Calculated properties

We ran revPBE on SnZn₅ (R32, no. 155) and found that its formation energy is 0.15 eV/atom.
We ran DFT (PBE) on ZrTiSr₂O₆ (P4/mmm, no. 123) and found that its formation energy is -3.19 eV/atom.
We ran rVV10 on InAuS (Pma2) and found that its formation energy is -0.14 eV/atom.
When Sr3PbTi2O9 (P-3m1) is calculated with DFT-LDA, the formation energy is -3.02 eV/atom.
When SnMoS₄ (P2/m, no. 10) is calculated with PET-OMAD-S (machine-learned potential) (remark: doubtful: it includes the strain energy of another functional's geometry), the formation energy is -0.46 eV/atom.
We ran TPSS on WNb (R3̄m, no. 166) (remark: doubtful: it includes the strain energy of another functional's geometry) and found that its formation energy is 0.46 eV/atom.
We ran DFT (PBE) on AlIn₃N₂As₂ (R3m, no. 160) and found that its formation energy is 0.03 eV/atom.
When NiPtIr₃Si₅ (P4mm, no. 99) is calculated with PET-OMat-S (machine-learned potential), the formation energy is -0.28 eV/atom.
When ordered Pd₂Ge₀.₅Si₀.₅ (P6̄, no. 174) is calculated with MACE-MPA-0 (machine-learned potential), the formation energy is -0.63 eV/atom.
We ran PET-OMat-S (machine-learned potential) on sulvanite-type NbCu₃S₄ (P4̄3m, no. 215) and found that its formation energy is -0.61 eV/atom.
When NbTi₃C₄ (P4̄3m, no. 215) is calculated with PET-OMat-S (machine-learned potential), the formation energy is -0.17 eV/atom.
We ran r2SCAN+rVV10 on Al₂CuRh (P4/mmm, no. 123) (remark: doubtful: it includes the strain energy of another functional's geometry) and found that its formation energy is -0.69 eV/atom.